Calculated properties

HSE06 hybrid DFT run on cubic Y2O3, complex formed by fluorine replacing oxygen and hafnium replacing yttrium, charge -2, spin 1, on the Y site with 6 O at a mean 2.28 Å, about C1 symmetry, nucleus: Y with 6 O at 2.28 to 2.35 Å, 3.75 Å from the atom with the most spin (remark: hardly checked against measurements for such a metal; the orbital term is left out, and may be large; the isotropic part lacks core polarization) finished: isotropic ⁸⁹Y hyperfine coupling a = -20.6 MHz, axial ⁸⁹Y hyperfine coupling b (A∥ = a + 2b) = -1.05 MHz